DFT results

MnAl2Si (P4_2/mnm, No. 136)
functional: r²SCAN
cell volume per atom: 15 Å³ per atom

CaV2O6 (calcium metavanadate) (Pbcn, No. 60)
functional: HSE06
calculated bandgap energy: 3.8 eV

Cs2NiSb2 (Cmcm, No. 63)
functional: r²SCAN
calculated density: 4.97 g/cm³
signed distance to the hull of all other phases (positive above): 28 meV/atom
atomization energy per atom: 2.68 eV/atom

Y3ScO6 (Ia-3, No. 206)
functional: r²SCAN
calculated density: 4.78 g/cm³
signed distance to the hull of all other phases (positive above): 29 meV/atom
atomization energy per atom: 7.18 eV/atom

(211) Ca2Ir surface (I4/mcm, No. 140)
functional: r²SCAN
surface energy γ: 0.8 J/m^2

chalcopyrite copper indium diselenide
functional: HSE06+D3
calculated bandgap energy: 0.9 eV
experiment: band gap 1.0 eV (chalcopyrite, 298 K)

RhSi29N40 (Pm, No. 6)
functional: r²SCAN
remark: the magnetic order is undecided
max. atomic moment: 0.40 μ_B
μ0M: 0.02 T
energy of the lowest non-ferromagnetic order relative to the ferromagnetic state: -1 meV per magnetic atom

ε-silver vanadium oxide (C2/m, No. 12)
functional: r²SCAN
static dielectric constant κ: 34

Ti7Rh (Immm, No. 71)
functional: r²SCAN
net magnetic moment μ: 0.0 μB per atom

Y3Rh3Ga8 (Immm)
functional: r²SCAN
net magnetic moment μ: 0.0 μB per atom

PX-phase lead titanate, point defect Co_{Ti}
functional: the study of a defect (r2SCAN, against HSE06's band edges)
defect formation energy E_f (EF at midgap, most favorable chemical potentials): 0.68 eV

NiSO4 (nickel sulfate) (Cmcm, No. 63), (112) face
functional: r²SCAN
surface energy γ: 0.6 J/m^2